Simulation summary

crystal & case & theory & remark & result \\
\hline
fluorinated w-ZnO(10-10), 11.9 F nm⁻² & surface Zn atom (bonded to 2 F and O, and to O of the adsorbate; 0.2 Å below the adsorbate-free surface's top heavy atom) beside intact adsorbed iPrOH, surface concentration Γ = 0.75 nm⁻² & PBEsol ΔSCF on r2SCAN+rVV10 geometries & its lab check passed, but had no case like this; the surface is metastable, as it has a lower form; a bond of the surface opens & ΔBE(Zn 2p3/2) vs. the substrate peak 0.78 eV \\
zircon (ZrSiO$_{4}$) & P$_{Si}$, charge +1, D2d symmetry, local vibrational mode: the only one & RPBE at r2SCAN's lattice & its lab check passed, but had no case like this; may lie within the host's longitudinal optical band & harmonic frequency ω 1112 cm^-1 \\